First-principles data

## a-InGaZnO4, Ga atom (bonded to 4 O; 3.02 Å from the defect) at interstitial H (charge -1; as a hydroxyl; nearest metals Zn at 2.4 Å, Zn at 2.6 Å, In at 2.8 Å, In at 2.8 Å and In at 2.9 Å)
r2SCAN results
remark: not checked against measurements; a learned potential made the glass; it may ionize in a larger cell; metals trap two of the electrons, and in HSE06 such forms are almost never as stable as charge +1; without the cell's charged background, about 0.2 eV higher per unit of positive charge; with the core hole its sign may differ
Ga 1s binding energy shift in the initial-state approximation, relative to the Ga mean in the pristine film: 0.01 eV
defect-induced initial-state shift in the Ga 1s binding energy of the same atom: 0.00 eV